{"formula": "Ta replacing Co at the coincident-site interface formed by Si-terminated CoSi2(111) and N-terminated WC-type TaN(0001)", "case": "1 solute per 0.86 nm², 7:12 surface unit cell match, twist angle 10.9°, TaN strain -2.2% and -2.2%", "xc": "DFT-r2SCAN", "remark": "this method missed its lab check; an idealized interface, with no sites tried inside the TaN; may depend strongly on the coverage; a lower structure may exist; the clean interface may be only metastable; the conductor would break within itself first; the fracture surfaces are metastable", "Rice-Wang change in work of separation per solute atom, solute on the CoSi2 fracture surface (negative if embrittling) [eV]": 2.41, "solute-induced change in the work of separation per unit area, with the solute left on the CoSi2 fracture surface [J/m^2]": 0.45}
{"formula": "cubic purple plague", "sg": "Fm-3m, No. 225", "case": "vacancy-mediated migration of Fe, Al sublattice, paired with V_Al, rich limits at the elemental references or the onset of spontaneous vacancy formation, other compounds not considered", "xc": "RPBE on r2SCAN geometries", "remark": "the same calculation in r2SCAN missed its lab check; a lower path may be missing; diffusion in real samples may be far faster", "Q with thermal equilibrium vacancies (Au-rich limit) [eV]": 1.60, "Q with thermal equilibrium vacancies (Al-rich limit) [eV]": 2.22}
{"formula": "solid Ca(C13H22N)2 (C13H22N has SMILES Cc1c(C)c(CCN(C)C)[c-](C)c1C)", "case": "molecular crystal, space group R-3c, 6 formula units per primitive cell, hypothetical packing copied from the Ba analogue", "xc": "PBE0-D4//rev-vdW-DF2", "remark": "the same calculation in rev-vdW-DF2 missed its lab check on differences between like compounds", "electronic sublimation energy (no vibrational corrections) [kJ/mol]": 118.2, "latent heat of sublimation at 298 K, estimated by subtracting 2RT from the static energy [kJ/mol]": 113.2, "DFT-D4 dispersion term in the electronic sublimation energy [kJ/mol]": 129.8}
{"formula": "near-interfacial Si-site C in the SiO2/4H-SiC(11-20) system", "case": "2.0 Å from interface 2 in a-SiO2, coordinated by 1 C and 3 O", "xc": "TASK", "remark": "one site in one model; includes a wider rearrangement of the stack; its depth differs with its charge; the same calculation in HSE06 missed its lab check", "Hubbard U of the defect level, U_eff, with q = +1 as the middle charge state [eV]": 2.27}
{"formula": "free-standing (101) slab of tetragonal (P42/nmc) ZrO2 with 6 cation layers", "case": "indexed on a 3.6 × 3.6 × 5.2 Å cell, clean surfaces, 1 Si substituting for Zr per 45 Å² cell, dopants in the surface cation layer", "xc": "r2SCAN+rVV10", "remark": "not checked against measurements", "average bond-vector distortion on doping, cation layer 1 counted from the dopant side [Å]": 0.46, "average bond-vector distortion on doping, cation layer 2 counted from the dopant side [Å]": 0.17, "average bond-vector distortion on doping, cation layer 3 counted from the dopant side [Å]": 0.05, "average bond-vector distortion on doping, cation layer 4 counted from the dopant side [Å]": 0.01, "average bond-vector distortion on doping, cation layer 5 counted from the dopant side [Å]": 0.01, "average bond-vector distortion on doping, cation layer 6 counted from the dopant side [Å]": 0.01}
{"formula": "HfZrO4", "sg": "Pc", "case": "Ta on Hf's site next to Y on Zr's site, polar orthorhombic phase, Hf and Zr in alternate (001) planes, charge +1, spin 1/2, about C1 symmetry, nucleus: Zr with 7 O at 1.98 to 2.32 Å, 3.1 Å from the atom with the most spin", "xc": "DFT-HSE06", "remark": "a lower, rearranged state exists", "quadrupole interaction constant eQV_zz/h for zirconium-91 [MHz]": 30.2, "electric field gradient asymmetry parameter": 0.85, "integrated spin magnetization in the atom's Voronoi volume [electrons]": -0.006, "local s-channel spin population (PAW-sphere projection) [electrons]": -0.001, "integrated d spin density inside the atomic PAW sphere [electrons]": -0.004}
{"formula": "amorphous multicomponent oxide with In, Ga and Zn cations in a mole ratio of 2:1:3", "case": "O atom (bonded to 1 In, 1 Ga and 2 Zn; 2.50 Å from the defect) at an O vacancy holding two H (charge +2; as one H on metal and a hydroxyl; the missing O was bonded to 3 In and 1 Zn; nearest metals In at 2.1 Å, In at 2.1 Å, Zn at 2.5 Å, In at 2.6 Å and Zn at 3.2 Å)", "xc": "HSE06 on r2SCAN geometries", "remark": "such values missed their lab check; a learned potential made the glass", "C_Q(¹⁷O) [MHz]": -2.07}
{"formula": "gas-phase dissociative electron attachment e⁻ + LaH(OiPr)2 → LaH(OiPr)⁻ + OiPr", "xc": "ωB97M-V//ωB97X-D3(BJ)", "remark": "not checked against measurements", "thermodynamic threshold energy at 0 K [eV]": 4.26}
{"formula": "anatase TiO2", "sg": "I41/amd", "case": "Cu on Ti's site, net spin 5 μB at charge +2 and 4 μB at charge +1", "xc": "DFT-r2SCAN", "remark": "the same atoms are lower as another defect; the host also self-traps holes; such energies were too low in their lab check", "vertical photoionization energy for hole emission from charge state +2 [eV]": 0.90}
{"formula": "4H-SiC", "sg": "P63mc", "case": "As on Si's site next to Mg on Si's site, in its lowest form at each charge", "xc": "DFT-HSE06", "remark": "not checked against measurements", "E_f(strained) − E_f(unstrained) for q = +1 at EF = E_VBM, hydrostatic ΔV/V0 = -1.5% [meV]": 204, "E_f(strained) − E_f(unstrained) for q = +1 at EF = E_VBM, hydrostatic ΔV/V0 = +1.5% [meV]": -201, "change in defect formation energy at -2% biaxial strain in the (001) plane for charge state +1, with the Fermi level at the VBM [meV]": 450, "change in defect formation energy at +2% biaxial strain in the (001) plane for charge state +1, with the Fermi level at the VBM [meV]": -332, "strain-induced shift in formation energy for the lowest-energy defect orientation, uniaxial stress along [100], -1% strain, q = +1, EF = E_VBM [meV]": 137, "strain-induced shift in formation energy for the lowest-energy defect orientation, uniaxial stress along [100], +1% strain, q = +1, EF = E_VBM [meV]": -51}
{"formula": "iPrOH adsorbed on hydroxylated bixbyite In2O3(111), with 3.4 bridging OH per nm²", "case": "non-dissociative adsorption, θ = 0.56 nm⁻²", "xc": "HSE06-D3//r2SCAN+rVV10", "remark": "not checked against measurements", "binding energy to the surface (negative if bound) [eV]": -1.28}
{"formula": "clean alpha-Al2O3 (0001)", "case": "etch step PF3(g) → F (on 1 Al) + PF2 (on 1 Al and 1 O), with the surface's Al-O parted (PF3 breaking its P-F bond), 1.37 nm² surface cell", "xc": "r2SCAN+rVV10", "remark": "not checked against measurements", "activation energy Ea with respect to the adsorbed reactant state [eV]": 0.30, "saddle-point energy relative to the separated-reactant asymptote [eV]": -0.53, "reverse barrier height [eV]": 1.54}
{"formula": "aluminum nitride", "case": "Ag replacing Al, total magnetization (μB): 3 for q = +1, 2 for q = 0", "xc": "HISS", "remark": "such barriers missed their lab check, and real ones can be far lower", "ΔEb for hole capture, q = 0 (classical, from potential energy curves along the configuration coordinate) [eV]": 0.40, "hole capture barrier from Marcus theory (initial charge state 0) [eV]": 0.36}
{"formula": "GaN (wurtzite), Gd content 33.3% of cation sites", "case": "(0001) film, +2% biaxial strain, one Ga32Gd16N48 SQS, lowest-barrier unconstrained switching path found, 48 f.u.", "xc": "HSE06 on r2SCAN+rVV10 geometries", "remark": "4f levels left out", "calculated bandgap energy (at the transition state) [eV]": 2.47}
{"formula": "Cl-adsorbed In0.5Ga0.5As(110) (θ = 1.4 Cl/nm², initially adsorbate-free surface)", "case": "removal of one surface atom as In(g), 1.46 nm² surface cell", "xc": "r2SCAN+rVV10", "remark": "not checked against measurements; a rebuilt layer, which a real surface needn't reach; an upper bound; the alloy is an ordered stand-in", "lowest-energy removal cost among the sites examined, any ligands taken off the surface [eV]": 4.69}
{"formula": "HfO2(-111) (monoclinic, clean surface)", "case": "F atom (in F4W; bonded to W, and to Hf of the surface; F-W 2.25 Å, F-surface Hf 2.06 Å) of the adsorbed product of the step WF5* → WF4* + F* (earlier: WF6 dissociates at its bond to F), adsorbed at an areal density of 0.76/nm²", "xc": "PBEsol ΔSCF on r2SCAN+rVV10 geometries", "remark": "not checked against measurements; the product may have lower forms", "F 1s binding energy shift relative to F bonded to W in gas-phase WF6 [eV]": -3.30}
{"formula": "amorphous indium zinc oxide with an atomic In:Zn ratio of 2:1", "case": "In atom (neighbours O at 2.05, 2.22, 2.22, 2.23 and 2.60 Å; H at 1.88 Å; nearest metal In at 3.18 Å; 1.88 Å from the defect) at an O vacancy holding one H (charge +1; as H on metal; the missing O was bonded to 3 In and 1 Zn; nearest metals In at 2.1 Å, In at 2.2 Å, In at 2.5 Å, Zn at 2.7 Å and In at 3.6 Å)", "xc": "HSE06 ΔSCF on r2SCAN geometries", "remark": "not checked against measurements; a learned potential made the glass; includes a lasting rearrangement of the glass; without the cell's charged background, about 0.2 eV higher per unit of positive charge", "ΔBE(In 3d) relative to the In mean in the defect-free film [eV]": 0.16}
{"formula": "W(110) with 3.5 F/nm² on the terrace", "case": "etch step *WF5 + *F → WF6(g) (the W is an adatom, and takes F from the terrace), 1.13 nm² surface cell", "xc": "r2SCAN+rVV10", "zero-point energy correction to the reaction energy, products separated [eV]": 0.02}
{"formula": "reaction AlH2(dmap)* → AlH2* + dmap* on Al/Cu-terminated θ-CuAl2(101)", "case": "dmap: 1-dimethylamino-2-propoxide", "xc": "harmonic transition-state theory on rev-vdW-DF2", "remark": "this method missed its lab check on barriers; a bond is so stretched that an adsorbate may be little more than its pieces; the barrier may be far too high, as the path may not begin at the reactant's lowest pose; DFT didn't follow the whole path", "log10 of the forward rate constant in s⁻¹ at 200 °C": 2.6, "log10 of the forward rate constant in s⁻¹ at 300 °C": 4.5, "log10 of the forward rate constant in s⁻¹ at 400 °C": 5.7}
{"formula": "clean (111) surface of Cu2O", "case": "C atom (in C11H19O2; bonded to H and 2 C) of reacted 2,2,6,6-tetramethyl-3,5-heptanedione (enol) (split into C11H19O2 (on Cu) and H (on O)), adsorbed at an areal density of 0.81/nm²", "xc": "r2SCAN on r2SCAN+rVV10 geometries", "remark": "another termination may be more stable; the surface is metastable, as it has a lower form; includes a rearrangement of the slab; other products may be lower", "atoms-in-molecules (AIM) charge on C in the ground state [e]": -0.01}
{"formula": "corundum-type gallium oxide", "case": "Re replacing Ga", "xc": "DFT-HSE06", "remark": "spin-orbit coupling matters here, and is left out; less sure for a partly filled d or f shell; the host's gap may be too narrow", "(3+/4+) charge transition level above the VBM [eV]": 1.31, "(3+/4+) charge transition level below the CBM [eV]": 3.32, "(2+/3+) charge transition level above the VBM [eV]": 1.74, "(2+/3+) charge transition level below the CBM [eV]": 2.89, "(+/2+) charge transition level above the VBM [eV]": 2.23, "(+/2+) charge transition level below the CBM [eV]": 2.41}
{"formula": "H in place of one Ni atom 1.4 Å below the Al-terminated NiAl(100) surface", "case": "H sits at the side of the vacancy, whose formation is included", "xc": "BEEF-vdW on rescaled rev-vdW-DF2 geometries", "remark": "the same calculation in rev-vdW-DF2 missed its lab check on pure metals; metastable, as the impurity lies lower away from the site; reference state: run without spin, though it may be magnetic", "energy change on moving the impurity to this site from an equivalent site 4.3 Å below the surface [eV]": -0.29}
{"formula": "ZnO(10-10) (wurtzite), fluorinated, 11.9 F per square nanometre", "case": "F atom (bonded to C; one of 6 alike) of intact adsorbed hexafluoroacetylacetone (enol), adsorbed at an areal density of 0.75/nm²", "xc": "r2SCAN ΔSCF on r2SCAN+rVV10 geometries", "remark": "not checked against measurements; the surface is metastable, as it has a lower form; at best metastable, as a reacted form is lower; a bond of the surface opens", "ΔEB(F 1s) vs. F bonded to C in gas-phase Hhfac, mean of 6 alike atoms [eV]": 0.08, "initial-state part of the F 1s shift (relative to F bonded to C in gaseous Hhfac, a mean over 6 such atoms) [eV]": 0.95, "final-state (screening) part of the F 1s shift (relative to F bonded to C in gaseous Hhfac, a mean over 6 such atoms) [eV]": -0.87}
{"formula": "W(001)/o-Hf0.5Zr0.5O2/W(001) heterostructure with excess O at an areal density of 6.0 nm⁻²", "case": "Zr atom (bonded to 7 O at 2.06 to 2.28 Å; bonded to the added O; 2.7 Å into the orthorhombic Hf0.5Zr0.5O2 from the electrode's outer plane that the polarization points towards) at interstitial O (1.9 Å into the orthorhombic Hf0.5Zr0.5O2 from the electrode's outer plane that the polarization points towards) in a stack", "xc": "DFT-r2SCAN", "remark": "one small model of the interface; the stack has a lower, rebuilt form; includes a wider rearrangement of the stack", "zirconium net charge from Bader partitioning of the ground-state density [e]": 2.67, "change in the atom's electron count on creating its core hole, for bands within about 1 eV of the Fermi level": 0.68}